Calculated properties

At the DFT-r2SCAN level, SnZn3Pt4Sr2 in #115 shows a ⟨q_Bader⟩(Sr) of 1.44 e, a ⟨q_Bader⟩(Pt) of -1.14 e, a ⟨q_Bader⟩(Zn) of 0.35 e and a ⟨q_Bader⟩(Sn) of 0.60 e.
According to r2SCAN+rVV10 shifted to the HSE06 gap, C7H2N4O4 in #14 has a refractive index at 57° from [001] at a wavelength of 589 nm of 1.50, a refractive index at 589 nm in a direction 33° from the a axis of 2.65 and a refractive index n along [010] at λ = 589 nm of 2.84.
At the DFT-r2SCAN level, Ga2Ni3Ca in #191 shows an Im ε_inter at ħω = 3 eV of 5.4 and an Im ε_inter at ħω = 5 eV of 6.0.
According to DFT-r2SCAN, Pt7Ni5 in #65 has a density of states at the Fermi level of 0.98 per eV per atom.